Simulation summary

With CCSD(T)//ωB97X-D3(BJ), we obtain for gaseous AgCl(PMe3) (name: chloro(trimethylphosphine)silver) (remark: not checked against measurements) an ionization energy without geometry relaxation of 9.05 eV and an adiabatic ionization energy of 8.84 eV.

With CCSD(T)//ωB97X-D3(BJ), we obtain for gaseous SnF4(AsH3) (name: (arsine)tetrafluorotin) (remark: not checked against measurements) an ionization energy without geometry relaxation of 11.84 eV, an adiabatic ionization energy (cation is a weakly bound complex of fragments) of 9.70 eV, an EA (vertical) of 0.77 eV, an adiabatic electron affinity (AEA) with the anion as a loose complex of fragments of 2.12 eV and a VDE of the anionic complex of weakly interacting fragments of 4.10 eV.

Calculations on gaseous MoF5(NiPr2) (name: (diisopropylamido)pentafluoromolybdenum) with r2SCAN-D4//ωB97X-D3(BJ) (remark: not checked against measurements) yield an ionization energy without geometry relaxation of 9.52 eV, an EA (vertical) of 2.46 eV, an EA_adiab of 3.00 eV and an anion VDE of 3.16 eV.

Calculations on gaseous SiF3(OSiMe3) (name: trifluoro(trimethylsiloxy)silane) with CCSD(T)//ωB97X-D3(BJ) (remark: not checked against measurements) yield an ionization energy without geometry relaxation of 11.05 eV and an adiabatic ionization energy of 9.85 eV.

Calculations on gaseous Y(vinyl)3 (name: trivinylyttrium) with CCSD(T)//ωB97X-D3(BJ) (remark: not checked against measurements) yield an ionization energy without geometry relaxation of 8.80 eV, an adiabatic ionisation potential (AIP) for forming the rearranged cation of 5.28 eV, an EA_adiab of 0.41 eV and an anion VDE of 0.84 eV.

Calculations on gaseous MnCp(CO)(SMe2) (name: carbonyl(cyclopentadienyl)(dimethyl sulfide)manganese) with B2GP-PLYP-D3(BJ)//ωB97X-D3(BJ) (remark: not checked against measurements; spin-contaminated) yield an ionization energy without geometry relaxation of 5.69 eV.

Calculations on gaseous La(NH2)(NEtMe)2 (name: amidobis(ethylmethylamido)lanthanum) with r2SCAN-D4//ωB97X-D3(BJ) (remark: not checked against measurements) yield an ionization energy without geometry relaxation of 6.42 eV, an adiabatic ionization energy of 6.27 eV, an EA (vertical) of 0.30 eV, an EA_adiab of 0.40 eV and an anion VDE of 0.50 eV.

Calculations on gaseous TaCl4(Me-amd) (name: tetrachloro(N,N'-dimethylacetamidinato)tantalum) with ωB97M-V//ωB97X-D3(BJ) (remark: not checked against measurements) yield an ionization energy without geometry relaxation of 8.82 eV, an adiabatic ionization energy of 8.28 eV, an EA (vertical) of 1.76 eV, an EA_adiab of 2.03 eV and an anion VDE of 2.26 eV.